DFT results

Formula	Symmetry	Functional	Energy of formation [eV/atom]
W(N3)6	P-3	HSE06+D3	0.67
tetragonal Fe5Ni4	I4/mmm	r2SCAN	-0.05
trigonal Cu8In	P-31m	r2SCAN	0.03
BiIn4Te3	I4/mmm	r2SCAN	-0.32
La2In3Bi3	Pmmm	r2SCAN+rVV10	-0.64
orthorhombic Y5SbSe4	Immm	r2SCAN+rVV10	-1.91
orthorhombic LuRuH3	Cmcm	r2SCAN	-0.54
NASICON-type vanadium(III) sulfate	-	r2SCAN+U	-1.86